single Ru adatom on the Co(0001) surface whose outermost layer is one-quarter Pd by RPBE (remark: the added element's arrangement is assumed) => d_min(adatom–Co) at the saddle point of the lowest-energy hopping path 2.23 Å, vertical distance above the clean surface's outermost atom at the saddle of the minimum-barrier hop 1.60 Å, q_Bader(TS), lowest-barrier hop 0.04 e, abs(μ_spin) on the adatom (Hirshfeld, easiest-hop saddle) 2.38 Bohr magnetons